Computed values

Compound, Case, Theory, Remark, net unpaired spin on all antimony atoms combined [electrons], net unpaired spin on all silicon atoms combined [electrons], net unpaired spin on all tellurium atoms combined [electrons]
c-silicon, "complex formed by antimony on a lattice site and tellurium on a lattice site (SbSi–TeSi), defect charge 0, electron spin 1/2, point symmetry close to C_3v", r²SCAN on HSE06 geometries, the cell is far too small for this state, 0.01, 0.97, 0.02